Computed values

rock-salt PbPo, holes; r²SCAN+SOC (remark: The undoped crystal's own electrons and holes change the coefficient by 10 μV/K or more up to 10¹⁹ per cm³ at 300 K, up to 10²⁰ at 600 K and up to 10²⁰ at 900 K, and the second set's often at heavier doping and lower temperature too. Those values hang on the overlap, and on giving electrons and holes the same relaxation time. r2SCAN can close a real gap. HSE06 gives these bands no gap); maximum S²σ/τ at 300 K 51 ×10¹⁰ W/(m K² s); maximum S²σ/τ at 600 K 120 ×10¹⁰ W/(m K² s); maximum S²σ/τ at 900 K 160 ×10¹⁰ W/(m K² s)
Sr3Al3N5 [P-1], electrons; r²SCAN+SOC; maximum power factor divided by relaxation time at 300 K with a Seebeck coefficient magnitude of at least 100 μV/K 2.4 ×10¹⁰ W/(m K² s)